Computed values

Compound	System	Method	Remark	Removal energy of the most easily removed site found, with surface species providing any ligands [eV]
clean (100) surface of cubic TaN after uptake of 15.6 H atoms/nm²	removal of one surface atom as Ta(g), periodic surface cell, 0.77 nm² in area	rev-vdW-DF2//r²SCAN+rVV10	not checked against measurements; a rebuilt layer, which a real surface needn't reach; an upper bound; its electronic state is in doubt; r2SCAN+rVV10's magnetism here may be an artefact; the slab may be too thin; the starting surface has a lower form	9.99
GaN(10-10):NH2,H (one NH2 per top Ga, one H per top N) + 4.1 HCl nm⁻²	removal of one surface atom as NH3(g), periodic surface cell, 0.99 nm² in area	HSE06//r²SCAN+rVV10	not checked against measurements; an upper bound	0.75